{"compound": "MnOHCl (100) surface", "space_group": "Pnma", "system": "terminated by Cl (out of OHCl), with Mn, OH (out of OHCl), OHCl, Mn, Mn, OHCl and OHCl beneath", "method": "r2SCAN+U+rVV10", "surface energy per unit area [J m⁻²]": 0.6}
{"compound": "FeB-type thorium monosilicide (101) surface", "system": "Th-terminated, with Th and Si beneath", "method": "DFT (r2SCAN)", "surface energy per unit area [J m⁻²]": 1.5}